Calculated properties

According to LAK on r2SCAN geometries, an In atom (bonded to 5 O and 1 H; to 6 O without the defect; 2.19 Å from the defect) at an O vacancy holding one H (charge +1; as H on metal; the missing O was bonded to 3 In; nearest metals In at 2.1 Å, In at 2.1 Å, In at 2.2 Å, Zn at 2.9 Å and Ga at 3.4 Å) in melt-quenched amorphous InGaZnO₄ (quench rate 3 K/ps) (remark: such values missed their lab check, which had only other elements; a learned potential made the glass) has a C_Q (e²qQ/h) of ¹¹⁵In of -207 MHz.